First-principles data

* gaseous Sc(SMe)3, name: tris(methanethiolato)scandium: ωB97M-V//ωB97X-D3(BJ) scandium 3d content of the orbital containing the added electron in the relaxed negative ion 64 %, scandium 4s content of the orbital containing the added electron in the relaxed negative ion 20 %, share of the attached electron's orbital in the relaxed anion not accounted for by the isolated atoms' occupied shells 15 %, excess-electron orbital RMS radius (optimised anion) 1.6 Å